First-principles data

formula & space group & system & functional & remark & result \\
\hline
zinc-blende gallium monoarsenide & - & As-vacancy-assisted migration of As-site P, -1 charge state & RPA+ on r2SCAN's orbitals & r2SCAN's gap at that k-point is only 0.50 eV in one structure, and the RPA is unsure at small gaps; r2SCAN's own value at that k-point differs by 0.48 eV from that with the cell's usual sampling, so the defect's levels disperse or its state differs; this method missed its lab check & three-dimensional diffusion barrier 2.41 eV \\
Al2O3 & C2/m & In migration by the interstitial mechanism, θ-phase, charge +3 & r²SCAN & The r2SCAN search in the smaller supercell gave a path whose top lies 0.5 eV above this path's highest saddle in that same cell; In r2SCAN a form with the displaced host atom further from the guest, or the host further rearranged, lies up to 0.5 eV below the lowest compact form; The r2SCAN search in 100 sites also met a path whose top is at only about 0.8 eV & [0 1 0] migration barrier 1.06 eV; upper limit of the migration energy within the (2 0 $\bar{1}$) plane 1.95 eV; upper bound on the 3D migration barrier 2.00 eV \\
rutile tin(IV) oxide & - & interstitial N diffusion, +3 charge state & CCSD(T) embedded in RPA+ & this method missed its lab check & [0 0 1] migration barrier 0.60 eV \\
WS2 & - & N migration by the interstitial mechanism, bulk 2H, charge 0, unpaired electrons: 1 & RPA+ on r2SCAN's orbitals & The program warned of lost_moment; this method missed its lab check & (0 0 1) in-plane migration barrier 2.88 eV \\
fluorite-type calcium difluoride & - & interstitial Ag diffusion, +1 charge state & HSE06 & r2SCAN's barrier changed by -0.33 eV from the smaller supercell to the larger, so it may not be converged in the cell's size & three-dimensional migration energy 2.06 eV \\
diamond-cubic carbon & - & interstitial B diffusion, +1 charge state & r²SCAN & - & three-dimensional diffusion barrier 0.80 eV \\
wurtzite zinc monoxide & - & O diffusion via vacancies, +2 charge state & CCSD(T) embedded in RPA+ & not checked against measurements & migration energy for a single jump over the second-shortest distance (3.24 Å) 1.36 eV \\
rhombohedral yttrium oxide fluoride & - & interstitial C diffusion, +4 charge state & r²SCAN & In r2SCAN a form with the displaced host atom further from the guest, or the host further rearranged, lies up to 0.2 eV below the lowest compact form; In r2SCAN the search met a form with two or more host atoms on other elements' sites, 1.8 eV under the path's top & energy barrier for migration within the (0 0 1) plane 1.39 eV \\
α-quartz germanium(IV) oxide & - & O-vacancy-assisted migration of O-site Cl, +1 charge state & HSE06 & - & [0 0 1] migration barrier 3.80 eV; maximum saddle-point energy of jumps in which the solute moves 3.80 eV \\
zinc-blende ZnSe & - & Se-vacancy-assisted migration of Se-site N, +1 charge state & HSE06 & - & three-dimensional migration energy 2.72 eV; maximum saddle-point energy of jumps in which the solute moves 2.72 eV \\
zinc-blende indium monophosphide & - & In-vacancy-assisted migration of In-site Sn, -2 charge state & CCSD(T) embedded in RPA+ & The region's orbitals weren't clearly set apart from the rest in both structures, so the two regions may not be alike; this method missed its lab check & three-dimensional diffusion barrier 1.97 eV \\
stannite-type copper cobalt tin sulphide & - & Cu diffusion via vacancies, ion charge: 1, path: the easiest & r2SCAN on a learned potential's paths & - & diffusion energy barrier 0.99 eV \\
chalcopyrite copper aluminum selenide & - & interstitial Cu diffusion, ion charge: 1, path: the easiest & r2SCAN on a learned potential's paths & - & diffusion energy barrier 0.11 eV \\
β-gallium sesquioxide & - & interstitial Fe diffusion, +2 charge state, unpaired electrons: 4 & HSE06 & In earlier runs, with structures that HSE06 relaxed itself, its barrier was 0.40 eV, so r2SCAN's may not suit this or the later methods; this method missed its lab check & [0 1 0] migration barrier 0.11 eV \\
HfO2 & Pca21 & F migration by the vacancy mechanism, polar orthorhombic, on O's site, paired with a vacancy of O, charge +1 & HSE06 & At the highest saddle the closed shell isn't the lowest electronic state; If the spin changes on the way, to 2 unpaired electrons, the barrier in r2SCAN could be as low as 2.42 eV; If the spin changes on the way, to 2 unpaired electrons, the barrier in HSE06 could be as low as 2.57 eV; In r2SCAN, in the smaller cell, this record's own spin lies at only 1.73 eV at the highest saddle of the path with 2 unpaired electrons & [0 0 1] migration barrier 2.88 eV; maximum saddle-point energy of jumps in which the solute moves 2.83 eV \\
zinc-blende boron nitride & - & interstitial Zr diffusion, +4 charge state & HSE06 & In r2SCAN a form with the displaced host atom further from the guest, or the host further rearranged, lies up to 0.6 eV below the lowest compact form; this method missed its lab check & three-dimensional diffusion barrier 3.87 eV \\
zircon-type ZrSiO$_4$ & - & interstitial H diffusion, -1 charge state & HSE06 & - & three-dimensional migration energy 0.41 eV \\
scheelite SrWO4 & I41/a & Sr migration by the vacancy mechanism, charge: 2, path: the easiest & HSE06 on a learned potential's paths & - & diffusion energy barrier 1.70 eV \\
rubidium hexafluoronickelate(IV) (Rb$_2$NiF$_6$) & No. 225 & Rb diffusion via vacancies, ion charge: 1, path: the easiest & HSE06 on a learned potential's paths & - & diffusion energy barrier 1.01 eV \\
zinc-blende ZnS & - & interstitial P diffusion, -1 charge state & HSE06 & this method missed its lab check & three-dimensional diffusion barrier 0.82 eV \\
rock-salt cadmium monoxide & - & O diffusion via vacancies, ion charge: -2, path: the easiest & r2SCAN on a learned potential's paths & - & diffusion energy barrier 1.30 eV \\
fluorite-type strontium dichloride & - & Sr diffusion via vacancies, -2 charge state & RPA+ on HSE06's orbitals & not checked against measurements & energy barrier of the shortest elementary jump (4.95 Å) 1.68 eV \\
rock-salt magnesium monoxide & - & O diffusion via vacancies, +2 charge state & r²SCAN & not checked against measurements & energy barrier of the shortest elementary jump (2.97 Å) 2.22 eV \\
fcc metallic silver & - & Ag-vacancy-assisted migration of Ag-site Zr & r²SCAN & - & three-dimensional migration energy 0.65 eV; maximum saddle-point energy of jumps in which the solute moves 0.65 eV; diffusion activation energy Q 1.51 eV; vacancy formation energy (VFE) 0.86 eV; E$_b$(sol–vac) (attraction positive) -0.01 eV \\
tetragonal strontium titanium trioxide & - & interstitial Cr diffusion, +2 charge state, unpaired electrons: 4 & r²SCAN & The search reached its limit of time before it had tried every likely hop, so a lower path is likelier than usual; The lowest form's or the saddle's largest moves, in the smaller cell and then in HSE06, add up to over 0.8 Å, so HSE06's value is less sure; this method missed its lab check & three-dimensional diffusion barrier 1.55 eV \\
4H-carborundum & - & Si-vacancy-assisted migration of Si-site Sn, neutral, unpaired electrons: 2 & r²SCAN & - & energy barrier for migration within the (0 0 1) plane 5.75 eV; maximum saddle-point energy of jumps in which the solute moves 4.53 eV \\
diamond-cubic elemental silicon & - & interstitial Na diffusion, +1 charge state & CCSD(T) embedded in RPA+ & - & three-dimensional diffusion barrier 1.21 eV \\
Si3N4 & - & O migration by the vacancy mechanism, β-phase, on N's site, paired with a vacancy of N, charge +2 & CCSD(T) embedded in RPA+ & At the highest saddle the closed shell isn't the lowest electronic state; A doubles amplitude reaches 0.16, so one determinant may be a poor start; this method missed its lab check & [0 0 1] migration barrier 5.29 eV \\
Sc2O3 & Ia-3 & Ge migration by the vacancy mechanism, bixbyite, on Sc's site, paired with a vacancy of Sc, charge -2 & r²SCAN & - & three-dimensional migration energy 2.31 eV; maximum saddle-point energy of jumps in which the solute moves 2.28 eV \\
Na2SeO3 & P21/c & Na migration by the vacancy mechanism, charge: 1, path: the easiest & HSE06 on a learned potential's paths & - & diffusion energy barrier 0.46 eV \\
wurtzite beryllium monoxide & - & interstitial F diffusion, -1 charge state & HSE06 & this method missed its lab check & (0 0 1) in-plane migration barrier 0.47 eV \\
α-quartz silicon(IV) oxide & - & interstitial As diffusion, +1 charge state & RPA+ on HSE06's orbitals & This record's closed shell isn't the defect's lowest state; In HSE06 the form with 2 unpaired electrons is 0.06 eV lower, and its own barrier is 0.20 eV; The lowest form's or the saddle's largest moves, in the smaller cell and then in HSE06, add up to over 0.8 Å, so HSE06's value is less sure; r2SCAN's value in the smaller cell, where this and the later corrections are taken, differs from the larger cell's by 0.29 eV; In earlier runs, with structures that HSE06 relaxed itself, its barrier was 0.55 eV, so r2SCAN's may not suit this or the later methods; this method missed its lab check & [0 0 1] migration barrier 0.35 eV \\